Task: estimate the PET-OMat-S (machine-learned potential) result for CoCu5 (Cmmm) (on the lattice of PdCu5) (remark: without LO-TO splitting).
Answer: top zone-centre optical mode 218 cm^-1

Task: estimate the r²SCAN+D3(BJ) result for Mo2PtS8W (P-6m2, No. 187) (remark: without LO-TO splitting).
Answer: top zone-centre optical mode 465 cm^-1

Task: estimate the PET-OMAD-S (machine-learned potential) result for Zn2STe (R3m) (remark: without LO-TO splitting).
Answer: top zone-centre optical mode 324 cm^-1

Q: What does DFT (LDA) give for SnPbGe2 (P-4m2) (remark: without LO-TO splitting)?
A: The top zone-centre optical mode is 217 cm^-1.

Task: estimate the PET-OMat-S (machine-learned potential) result for AsI5Sn4 (C2/m, No. 12) (remark: without LO-TO splitting).
Answer: top zone-centre optical mode 145 cm^-1

Task: estimate the PET-OMAD-S+D3(BJ) (machine-learned potential) result for F2H3 (P1, No. 1) (at 6 GPa) (remark: without LO-TO splitting).
Answer: top zone-centre optical mode 4187 cm^-1

Task: estimate the SevenNet-l3i5 (machine-learned potential) result for NiScYZn (F-43m, No. 216) (remark: without LO-TO splitting).
Answer: top zone-centre optical mode 200 cm^-1

Q: What does DFT (r2SCAN) give for CaFe2Al3 (P4/mmm) (+3.38% shear strain between [110] and [001]) (remark: without LO-TO splitting)?
A: The top zone-centre optical mode is 367 cm^-1.

Task: estimate the DFT-PBEsol result for Pb3S2Se4Sn3 (P-3m1, No. 164) (+2.25% uniaxial strain along [1-100]) (remark: without LO-TO splitting).
Answer: top zone-centre optical mode 223 cm^-1

Task: estimate the DFT (r2SCAN) result for Al2SSe3Tl2 (P3m1, No. 156) (-3% biaxial strain in the (0001) plane, other dimensions held) (remark: without LO-TO splitting).
Answer: top zone-centre optical mode 418 cm^-1

Q: What does DFT (r2SCAN) give for Ta6AgPd3 (Amm2) (on the lattice of Ta6AgAu3) (remark: without LO-TO splitting)?
A: The top zone-centre optical mode is 176 cm^-1.

Task: estimate the hybrid DFT (HSE06) result for scandium dioxide (C2/m, No. 12) (+3% uniaxial strain along [100]) (remark: without LO-TO splitting).
Answer: top zone-centre optical mode 1029 cm^-1

Q: What does hybrid DFT (HSE06) give for CrZr4 (R-3m, No. 166) (remark: without LO-TO splitting)?
A: The top zone-centre optical mode is 230 cm^-1.

Q: What does DFT-PBEsol give for C2Ge7Si3 (P3m1, No. 156) (remark: without LO-TO splitting)?
A: The top zone-centre optical mode is 620 cm^-1.

Task: estimate the DFT-PBEsol result for KO4Rb2Tc (I-4, No. 82) (remark: without LO-TO splitting).
Answer: top zone-centre optical mode 795 cm^-1

Q: What does EAM (force field) give for MgNi2Ti (Fm-3m, No. 225) (remark: without LO-TO splitting)?
A: The top zone-centre optical mode is 346 cm^-1.